Simulation summary

awaruite (Ni₃Fe), -1% (001) biaxial strain / rev-vdW-DF2 / magnetization M: 1.16 Bohr magnetons per atom; vs experiment: unstrained Ni3Fe (Cu3Au type, Pm-3m): saturation moment per atom = 1.2 μB (0 K, ordered state)
CuIn2Al3O8 in Cm, -0.8% biaxial strain in the (001) plane / DFT-PBE / magnetization M: 0.01 Bohr magnetons per atom
TiPO3, sheet / DFT-r2SCAN / magnetization M: 0.20 Bohr magnetons per atom
Y₃Ni₄Sn₂Ge₂ in Immm / DFT-PBE / magnetization M: 0.00 Bohr magnetons per atom